Computed values

crystal; space group; case; experiment; functional; remark; surface energy [J/m2]
Zr4SnPN2(11-20) surface; P-6m2; 6.7 Å thick film; -; DFT-HSE06; doubtful: it includes the strain energy of another functional's geometry; 1.79
HfPt7(100) surface; I4/mmm; 3.9 Å thick film; -; DFT-HSE06; doubtful: it includes the strain energy of another functional's geometry; 2.19
CsAlTe2(101) surface; I4/mcm; 13.9 Å thick film; -; PET-MAD-S 1.6 (machine-learned potential); -; 0.25
Ta2Ti3C5(010) surface; Immm; 6.5 Å thick film; -; PET-OMat-S (machine-learned potential); -; 1.54
MgCdSeTe(11-20) surface; R3m; 6.6 Å thick film; -; r²SCAN+D3(BJ)-ATM; doubtful: it includes the strain energy of another functional's geometry; 0.46
Nb2Ni2GeSi; Pmc21; (110) surface, 9.8 Å film; -; DFT (LDA); doubtful: it includes the strain energy of another functional's geometry; 2.87
Cr2Pt6B(111) surface; Fm-3m; 4.6 Å thick film; -; optB86b-vdW+SOC; doubtful: it includes the strain energy of another functional's geometry; 1.82
PbN3Br(010) surface; Pnma; 8.4 Å thick film; -; WC; doubtful: it includes the strain energy of another functional's geometry; 0.19
Sc4PS4; I4/m; (110) surface, 11.5 Å film; -; DFT-HSE06; doubtful: it includes the strain energy of another functional's geometry; 1.04
Y4HfRh5(110) surface; P4/mmm; 7.0 Å thick film; -; MACE-MPA-0 (machine-learned potential); -; 1.16
Pt(10-11) surface; P6_3/mmc; 8.6 Å thick film; Pt (Fm-3m): mean surface energy = 2.28 J/m² (polycrystal); r²SCAN+SOC; doubtful: it includes the strain energy of another functional's geometry; 1.71
LaRh2P2(100) surface; I4/mmm; 8.3 Å thick film; -; DFT-PBEsol; -; 1.56
UTcC2(001) surface; Pnma; 11.0 Å thick film; -; DFT-PBEsol; -; 3.00
MoCoGa; I4mm; (110) surface, 13.7 Å film; -; DFT-HSE06; doubtful: it includes the strain energy of another functional's geometry; 1.74
Li4SrBi2(10-10) surface; R-3m; 6.9 Å thick film; -; DFT-r2SCAN; -; 0.74
Y2ZrAs3(110) surface; I4/mmm; 11.2 Å thick film; -; DFT-r2SCAN; -; 0.67
Mg4AgCu(100) surface; I422; 13.0 Å thick film; -; DFT-HSE06; doubtful: it includes the strain energy of another functional's geometry; 0.99
CaSn2Te3(11-20) surface; P-3m1; 8.9 Å thick film; -; SOGGA; doubtful: it includes the strain energy of another functional's geometry; 0.42
PtSe(101) surface; P4_2/m; 9.6 Å thick film; -; SCAN; doubtful: it includes the strain energy of another functional's geometry; 0.92
Y6AlSb2; P-62m; (10-10) surface, 14.1 Å film; -; DFT-HSE06; doubtful: it includes the strain energy of another functional's geometry; 0.84
Zn5SSe2Te2; I-4m2; (100) surface, 8.2 Å film; -; DFT (LDA); doubtful: it includes the strain energy of another functional's geometry; 0.52
BaRhCu2(11-20) surface; R-3m; 4.3 Å thick film; -; PET-OMAD-S (machine-learned potential); -; 1.12
LuPtP(11-20) surface; P-6m2; 8.1 Å thick film; -; DFT-HSE06; doubtful: it includes the strain energy of another functional's geometry; 1.49
Y2Pt2In3(001) surface; C2/m; 13.6 Å thick film; -; PET-MAD-S 1.6 (machine-learned potential); -; 1.15
ReGaSi(110) surface; P4/nmm; 11.2 Å thick film; -; r²SCAN+rVV10; doubtful: it includes the strain energy of another functional's geometry; 2.44
Rh5Pt3(110) surface; P4/mmm; 9.6 Å thick film; -; DFT-r2SCAN; -; 2.42
KPrTe2(11-20) surface; R-3m; 4.6 Å thick film; -; PET-OMat-S (machine-learned potential); -; 0.32
Pt8PdAl2(001) surface; C2/m; 11.9 Å thick film; -; DFT-HSE06; doubtful: it includes the strain energy of another functional's geometry; 1.97
PtGaGe(110) surface; F-43m; 8.4 Å thick film; -; DFT-HSE06; doubtful: it includes the strain energy of another functional's geometry; 1.12
In4PAs3(010) surface; Cm; 6.4 Å thick film; -; SevenNet-0 (machine-learned potential); -; 0.44
Ca4Mg(001) surface; P-42_1c; 11.5 Å thick film; -; DFT (LDA); doubtful: it includes the strain energy of another functional's geometry; 0.63
MgY2Se3(110) surface; I4/mmm; 11.2 Å thick film; -; mBEEF; doubtful: it includes the strain energy of another functional's geometry; 0.40